First-principles data

HfWN2 (space group P-6m2), +2.4% equibiaxial strain in (0001) by r²SCAN → near-Fermi-level density of states (DOS, window half-width ≈ 0.2 eV) 0.322 states/eV per atom, average Fermi velocity 2.938 10⁵ m/s, strain energy per atom 22.14 meV/atom, average in-plane normal stress (+ tensile, − compressive) 13.20 GPa
LiCa2Mg (space group Fm-3m), -1% equibiaxial strain in (001) by PBEsol → near-Fermi-level density of states (DOS, window half-width ≈ 0.2 eV) 1.092 states/eV per atom, average Fermi velocity 4.321 10⁵ m/s
ordered Hf0.5Zr0.5Si (space group Cmmm), in the HfTiSi2 lattice by r²SCAN → near-Fermi-level density of states (DOS, window half-width ≈ 0.2 eV) 0.383 states/eV per atom, average Fermi velocity 5.244 10⁵ m/s
NiAg2Al5 (space group Pmm2), -1.2% equibiaxial strain in (001) by r²SCAN → near-Fermi-level density of states (DOS, window half-width ≈ 0.2 eV) 0.355 states/eV per atom
SnCuO2, 2D form, uniaxial strain εyy = +1.5%, y in-plane and ⊥ shortest lattice vector by LDA (remark: doubtful) → near-Fermi-level density of states (DOS, window half-width ≈ 0.2 eV) 0.291 states/eV per atom
CoFe3 (space group P4/mmm) by WC → near-Fermi-level density of states (DOS, window half-width ≈ 0.2 eV) 0.714 states/eV per atom, average Fermi velocity 2.836 10⁵ m/s, spin polarization ratio near the Fermi energy 15.11 %, maximum spin magnetic moment on a single atom 2.532 Bohr magnetons
ZrSnSe4 (space group P2/m), -3% equibiaxial strain in (100) by r²SCAN (remark: doubtful: the k-mesh, or the interpolation on it, may be too coarse) → near-Fermi-level density of states (DOS, window half-width ≈ 0.2 eV) 0.172 states/eV per atom
TiNbN2 (space group P4/mmm), -2% uniaxial deformation along [100] by rVV10 → near-Fermi-level density of states (DOS, window half-width ≈ 0.2 eV) 0.495 states/eV per atom, average Fermi velocity 7.346 10⁵ m/s, σ_uniaxial (tensile > 0) -6.024 GPa